DFT results

Within r²SCAN, Pt5GeSb (P4/mmm) is found to have an average atomic basin volume of platinum from Bader analysis of 18.0 Å^3, an average atomic basin volume of germanium from Bader analysis of 10.8 Å^3 and an average atomic basin volume of antimony from Bader analysis of 15.4 Å^3.